Calculated properties

Within Boltzmann equation in PET-OMat, on a structure that the potential relaxed and DFT didn't, Ni8CSe3O12F8 [Pm] (temperature: 300) is found to have a mean lattice thermal conductivity at 300 K by the Boltzmann equation in a learned potential of 4.16 W/(m K), a lattice thermal conductivity in its best direction at 300 K by the Boltzmann equation in a learned potential of 4.59 W/(m K), a lattice thermal conductivity in its worst direction at 300 K by the Boltzmann equation in a learned potential of 3.80 W/(m K), a ratio of the best direction's lattice thermal conductivity to the worst's at 300 K by the Boltzmann equation in a learned potential of 1.21, a mean lattice thermal conductivity with one isotope of each element at 300 K by the Boltzmann equation in a learned potential of 4.19 W/(m K) and a mean width of the phonons, as a share of their frequency, at 300 K by the Boltzmann equation in a learned potential of 1.87 %.